First-principles data

Formula	System	Method	Remark	Anion vertical detachment energy [eV]
gaseous Fe(CO)3(PF3)	name: tricarbonyl(trifluorophosphine)iron	PBE0-D3(BJ)//ωB97X-D3(BJ)	not checked against measurements	3.15
gaseous PtHMe(cod)	name: (1,5-cyclooctadiene)hydrido(methyl)platinum	PBE0-D3(BJ)//ωB97X-D3(BJ)	not checked against measurements; the ion is at best metastable	0.22